Simulation summary

BaSe2O5 [P2_1/c] by derived from r2SCAN and from diffusion Monte Carlo on cohesion (with LDA's fixed nodes) → cohesive energy density (CED) from diffusion quantum Monte Carlo 0.251 eV/Å³
Ti3GeC [Cmcm] by DFT (r2SCAN) → D_calc 5.47 g/cm³, energy above the convex hull of competing phases -13 meV/atom, cohesive energy (E_coh) 5.97 eV/atom, N(EF) 0.61 per eV per atom
MnCo3Si4 [R3] by DFT (r2SCAN) → shear modulus 140 GPa, Young's modulus 349 GPa
C6O3N6(10-11) slab [P6_3/m] by r2SCAN+D4 → surface energy per unit area 0.09 J/m²
Fe2Zn3 [I4/mmm], (001) surface by DFT (r2SCAN) → work function Φ 4.35 eV
Cr3GaN(110) slab [P-4m2] by DFT (r2SCAN) → surface energy per unit area 1.88 J/m²
TaCoNi2 [Pmmn] by DFT (r2SCAN) → compression modulus 231 GPa
Cd2Ge2Sb3N(110) slab [C2] by DFT (PBEsol) (remark: perhaps lowered by a distortion) → surface energy per unit area 0.46 J/m²